Formula, Symmetry, Case, Method, Remark, ⁹³Nb principal hyperfine coupling constant of smallest magnitude [MHz], Intermediate-magnitude principal value of the ⁹³Nb hyperfine tensor [MHz], ⁹³Nb principal hyperfine coupling constant of largest magnitude [MHz], Core-polarisation contribution to A_iso(⁹³Nb) [MHz]
monoclinic ZrO2, P21/c, "(Nb(Zr)–Cl(O)) defect complex, charge 0, spin 1, on the O site with 3 Zr at a mean 2.09 Å, about C1 symmetry, nucleus: Nb with 6 O at 2.11 to 2.24 Å and 1 Cl at 2.36 Å, part of the defect and with the most spin", HSE06 hybrid DFT, "transition-metal guests' couplings missed their lab check; much of the isotropic part may be the PAW potential's error; the PAW potential put a test molecule's isotropic part far off; the orbital term is left out, and may be large", -186, -255, -267, -41.5